DFT results

When tetragonal BaPt4Si4 (space group I4/m) is calculated with MS0, the electronic density of states near the Fermi level (within about 0.2 eV) is 0.238 states/eV per atom.